Computed values

CrSnSeF2 (P4/mmm, tetragonal) by DFT-r2SCAN => density of electronic states at εF 0.18 per eV per atom
CaYAg2Ga4 (Amm2) by DFT-r2SCAN => shear modulus 47.2 GPa, Young's modulus E 117 GPa, Poisson's coefficient ν 0.24, ρ_calc 6.61 g/cc, bulk modulus of elasticity 75.0 GPa, universal anisotropic index 0.28